Calculated properties

Compound & Space group & Case & Method & Result & measured \\
\hline
MgMoPd6 & P4/mmm & Cu substituting for Pd (next to 4 Mo and 8 Pd), 1 in 24 & DFT (r2SCAN) & unit-cell edge length a 3.912 Å; cell parameter along the c axis 7.807 Å; average bond length at the dopant site (12 nearest neighbors) 2.707 Å; relative change in mean atomic volume -0.403 % & - \\
Hg2GeSe4 & #82 & - & DFT (r2SCAN) & unit-cell edge length a 5.760 Å; cell parameter along the c axis 11.48 Å & a = 5.691 Å (tetragonal, low-temperature modification) \\